Q: What does PET-MAD-S 1.6+D3(BJ) (machine-learned potential) give for HgAgFrS2 (I-4m2)?
A: The elastic tensor component C44 is 17.66 GPa, the νH is 0.282, the longitudinal sound speed in the polycrystalline material is 2.715 km s⁻¹, the transverse wave speed cT in a polycrystalline solid is 1.496 km s⁻¹ and the Debye temperature (elastic) is 164.7 K.

Task: estimate the MACE-MPA-0 (machine-learned potential) result for GaRuMg2 (P6_3/mmc).
Answer: elastic tensor component C44 40.78 GPa, νH 0.277, longitudinal sound speed in the polycrystalline material 5.029 km s⁻¹, transverse wave speed cT in a polycrystalline solid 2.792 km s⁻¹ and Debye temperature (elastic) 352.7 K

Task: estimate the PET-MAD-S 1.6 (machine-learned potential) result for Ga5AlP3N3 (P3m1).
Answer: elastic tensor component C44 59.58 GPa, νH 0.260, hardness (Vickers, empirical estimate) 10.06 GPa, longitudinal sound speed in the polycrystalline material 6.718 km s⁻¹, transverse wave speed cT in a polycrystalline solid 3.829 km s⁻¹ and Debye temperature (elastic) 507.6 K

Task: estimate the PET-MAD-S 1.6 (machine-learned potential) result for Zn5Cd2Se7 (R3m).
Answer: elastic tensor component C44 19.67 GPa, νH 0.315, longitudinal sound speed in the polycrystalline material 4.035 km s⁻¹, transverse wave speed cT in a polycrystalline solid 2.098 km s⁻¹ and Debye temperature (elastic) 240.9 K